Calculated properties

## samarium tantalum oxide Sm₃TaO₇ [#63]
hybrid DFT (HSE06) results
remark: 4f moments left out
net moment: 0.00 μB per atom

## lead zirconium titanium oxide Pb₃ZrTi₂O₉ [#25]
hybrid DFT (HSE06) results
calculated least direct gap: 3.62 eV

## Nb₂Ni₃Ga intermetallic [#194], (112̄2) slab
DFT (r2SCAN) results
surface energy: 2.36 J/m²

## BaS2 [C2/c]
an optimally tuned hybrid (PBE-based, with a spin-orbit correction) results
calculated excess of the least direct gap over the band gap, by the optimally tuned hybrid: 0.02 eV

## MAX-phase Ti₂GaC
DFT (PBEsol) results
shear modulus: 118 GPa
Young's modulus: 281 GPa

## ZrAuAl intermetallic [#186]
DFT (r2SCAN) results
density: 9.30 g/cm³
energy above competing phases: -33 meV/atom
cohesive energy: 4.94 eV/atom
states at Fermi level: 0.26 per eV per atom

## scandium titanium platinum nitride ScTi₂PtN [#140]
DFT (r2SCAN) results
bulk modulus: 189 GPa

## Pd5Sn2 [Pnma]
DFT (r2SCAN) results
energy of formation: -0.49 eV per atom